Calculated properties

When an N atom (bonded to 4 Ga at 1.90 to 2.00 Å; 2.3 Å from the defect's centre; 6.2 Å into the GaN from the interface at the N face (000-1) of GaN) at interstitial H (charge -1; 4.9 Å into the GaN from the interface at the N face (000-1) of GaN) in a stack of GaN(0001)–Al<sub>2</sub>SiO<sub>5</sub> interface structure is calculated with r2SCAN ΔSCF on HSE06 geometries (remark: atoms' shifts narrowly missed their lab check; one small model of the interface), the N 1s core-level shift (CLS) referenced to the same atom in the defect-free cell is -0.61 eV. When an N atom (in C10H31N5Ta; bonded to 2 C and Ta; one of 4 alike) of reacted Ta(NMe2)5 (turned into C10H31N5Ta (with H from the slab, on O)) on OH-terminated α-cristobalite SiO<sub>2</sub>(101) bearing 4.9 single Si–OH groups per square nanometer (adsorbed at an areal density of 0.61/nm²) is calculated with HSE06 ΔSCF on r2SCAN+rVV10 geometries (remark: not checked against measurements; other products may be lower), the N 1s core-level shift vs. N bonded to 2 C and Ta in gas-phase Ta(NMe2)5, averaged over 5 such atoms is 0.33 eV.